DFT results

r²SCAN predicts that Mo_Ta in Si1 Ta1 W1 in Pnma (1-in-8 replacement) has a substitutional energy of 0.82 eV.
GGA-PBEsol gives Al_Pt in Cr3Si-type Mo3Pt (1-in-8 replacement) a substitutional energy of -0.44 eV.
r²SCAN gives As_Si in A15 Nb3Si in Pm-3n (1-in-8 replacement) a substitutional energy of -0.13 eV.
r²SCAN predicts that P_Sb in Au3 La3 Sb4 in I-43d (1-in-16 replacement) has a substitutional energy of 0.53 eV.
PET-OMat-S+D3(BJ) (machine-learned potential) gives Cd substituting for Al in GdAlO3 perovskite in Pnma (1 in 8) a substitutional energy of 7.35 eV.
GGA-PBEsol gives Pt substituting for Au in SrAu2Ga in P63/mmc (1 in 16) a substitutional energy of -0.46 eV.
r²SCAN gives Al substituting for Zn (site 1 of 3) in Sr2Pt3Zn4In in C222 (1 in 12) a substitutional energy of -0.71 eV.
r²SCAN predicts that As_Ti in 1T-TiSe2 (1-in-9 replacement) (remark: doubtful: it includes the strain energy of another functional's geometry) has a substitutional energy of 4.07 eV.
GGA-PBEsol gives C substituting for N (site 1 of 3) in HfNb2N3 in P-6m2 (1 in 24) a substitutional energy of 1.53 eV.
r²SCAN+rVV10 gives Na_Li in K2 Li1 Sb1 in Cmcm (1-in-8 replacement) a substitutional energy of 0.44 eV.
PBEsol+D3 gives K_Ba (next to 4 Cl and 2 Si) in Ba4 Cl4 Si1 in C2/m (1-in-12 replacement) (remark: doubtful: it includes the strain energy of another functional's geometry) a substitutional energy of 0.83 eV.
GGA-PBEsol gives Se_N (next to 1 Al, 3 Sc and 2 Y) in Al1 N6 Sc4 Y1 in Cm (1-in-12 replacement) a substitutional energy of 3.05 eV.